Crystal; Symmetry; Case; Method; Remark; Result
GaSb; F-43m; in shear on (001) along [110], other stresses relaxed; DFT-r2SCAN; -; ρv² of the slowest elastic wave under 24.5% shear strain 9.5 GPa
InAs (indium monoarsenide); F-43m; compressed along the [110] axis, cell otherwise free to relax; DFT-r2SCAN; past the first instability in r2SCAN; "effective elastic modulus of the slowest sound wave at a compressive strain of 14% -2.0 GPa; effective elastic modulus of the slowest sound wave at a compressive strain of 16% -5.4 GPa; effective elastic modulus of the slowest sound wave at a compressive strain of 18% -7.4 GPa"
CdS (cadmium monosulfide); P6_3mc; wurtzite phase, under uniaxial tensile stress in the [0001] direction; DFT-r2SCAN; -; smallest Christoffel matrix eigenvalue ρv² over all directions at 16.9% tensile strain 7.4 GPa
Co (cobalt metal); Fm-3m; fully relaxed (111)[11-2] shear deformation; DFT-PBEsol; -; ρv² of the slowest elastic wave under 7% shear strain 45.6 GPa
V (vanadium metal); Im-3m; under uniaxial tension along [100], all other stress components relaxed; DFT-r2SCAN; -; smallest Christoffel matrix eigenvalue ρv² over all directions at 5% tensile strain 3.7 GPa
SiC (carborundum); F-43m; fully relaxed (110)[001] shear deformation; DFT-r2SCAN; -; ρv² of the slowest elastic wave under 24.5% shear strain 45.9 GPa
TiN; Fm-3m; under a constant hydrostatic pressure of 8 GPa, in tension along [111], other stresses relaxed, stress and strain counted from the hydrostatic state; DFT-r2SCAN; past the first instability in r2SCAN; smallest Christoffel matrix eigenvalue ρv² over all directions at 17.5% tensile strain 44.1 GPa
ZrSi2 (zirconium disilicide); Cmcm; C49 phase (c < a < b setting), (010)[100] shear, remaining stress components relaxed to zero; DFT-r2SCAN; -; ρv² of the slowest elastic wave under 17.5% shear strain 19.5 GPa
TaSi2 (tantalum disilicide); P6_222; C40 phase, pure shear stress on the (11-20) plane in the [0001] direction; DFT-r2SCAN; -; ρv² of the slowest elastic wave under 19.2% shear strain 32.6 GPa